Simulation summary

| Compound | Symmetry | Case | observed | Theory | Result |
|---|---|---|---|---|---|
| La₂CuAl intermetallic | No. 25 | - | - | GGA-PBEsol | lattice constant a 3.638 angstrom; b 4.740 angstrom; c lattice constant 5.481 angstrom; D_calc 6.471 g cm⁻³; ⟨d_NN⟩ 2.948 angstrom |
| sodium lithium silver iodide NaLi₂AgI₄ | No. 121 | -4.5% uniaxial strain along [110] | - | r2SCAN meta-GGA | lattice constant a 6.485 angstrom; c lattice constant 13.61 angstrom; D_calc 3.789 g cm⁻³; ⟨d_NN⟩ 2.817 angstrom; shortest Na–X distance (X in the first shell) 3.023 angstrom; maximum first-shell Na–neighbour separation r_max 3.025 angstrom |
| NbNi₃ intermetallic | No. 69 | - | - | r2SCAN meta-GGA | lattice constant a 5.098 angstrom; b 5.100 angstrom; c lattice constant 7.417 angstrom; D_calc 9.267 g cm⁻³; ⟨d_NN⟩ 2.549 angstrom; average nearest-neighbor distance around Nb (CN = 12) 2.574 angstrom |
| InGeS3 | C2/m | - | - | r2SCAN+D3(BJ) | lattice constant a 12.34 angstrom; b 3.627 angstrom; c lattice constant 10.11 angstrom; D_calc 4.162 g cm⁻³; ⟨d_NN⟩ 2.313 angstrom; angle between the a and c axes of the conventional cell 90.76 deg |
| Ca6S5Se | C2/m | -2% uniaxial strain along [100] | - | r2SCAN meta-GGA | lattice constant a 6.886 angstrom; b 12.22 angstrom; c lattice constant 7.056 angstrom; D_calc 2.843 g cm⁻³; ⟨d_NN⟩ 2.827 angstrom; shortest Ca–X distance (X in the first shell) 2.796 angstrom |
| Rb₂TeS₂ | No. 36 | - | - | HSE06 hybrid DFT | lattice constant a 7.773 angstrom; b 10.86 angstrom; c lattice constant 7.958 angstrom; D_calc 3.586 g cm⁻³; ⟨d_NN⟩ 2.818 angstrom |
| Fe3Co2Ni | P2/m | - | - | GGA-PBEsol | lattice constant a 3.787 angstrom; b 3.049 angstrom; c lattice constant 5.998 angstrom; D_calc 8.693 g cm⁻³; ⟨d_NN⟩ 2.422 angstrom; average nearest-neighbor distance around Ni (CN = 14) 2.588 angstrom |
| PbSnO3 | R-3 | - | PbSnO3 (phase not stated): density = 8.1 g/cm³ | r2SCAN meta-GGA | lattice constant a 5.431 angstrom; D_calc 7.131 g cm⁻³; ⟨d_NN⟩ 2.106 angstrom; average nearest-neighbor distance around Pb (CN = 3) 2.261 angstrom |
| cubic pyrochlore Ca₂Ta₂O₇ | - | at 5 GPa | Ca2Ta2O7 (pyrochlore, Fd-3m) at ambient pressure: a = 10.42 Å | r2SCAN meta-GGA | lattice constant a 10.33 angstrom; D_calc 6.674 g cm⁻³; ⟨d_NN⟩ 2.037 angstrom; shortest Ca–X distance (X in the first shell) 2.237 angstrom; maximum first-shell Ca–neighbour separation r_max 2.237 angstrom; (V − V_0)/V_0 -2.857 % |
| cadmium tin selenide Cd₂SnSe₄ | No. 121 | - | - | r2SCAN meta-GGA | lattice constant a 6.104 angstrom; c lattice constant 11.28 angstrom; D_calc 5.213 g cm⁻³; ⟨d_NN⟩ 2.581 angstrom; average nearest-neighbor distance around Se (CN = 3) 2.624 angstrom |
| tin germanide Sn₃Ge₂ | No. 44 | at 2 GPa | - | r2SCAN meta-GGA | lattice constant a 4.344 angstrom; b 4.343 angstrom; c lattice constant 30.80 angstrom; D_calc 5.731 g cm⁻³; ⟨d_NN⟩ 2.628 angstrom; shortest Sn–X distance (X in the first shell) 2.634 angstrom |
| Rb₂BiSbO₄ | No. 5 | - | - | r2SCAN meta-GGA | lattice constant a 8.073 angstrom; b 8.708 angstrom; c lattice constant 5.793 angstrom; D_calc 5.550 g cm⁻³; ⟨d_NN⟩ 2.226 angstrom; angle between the a and c axes of the conventional cell 123.8 deg |